Simulation summary

r2SCAN meta-GGA gives the Fe-Ir-Ga compound Fe4Ir3Ga in P-6m2 a density ρ of 13.59 g/cm^3, a decomposition energy (negative if stable) of 176 meV/atom, an E_coh of 5.44 eV/atom and a D(EF) of 0.56 per eV per atom.